First-principles data

1. Hg7Se5Te2 in R-3m: r2SCAN meta-GGA ΔEf -0.1 eV atom⁻¹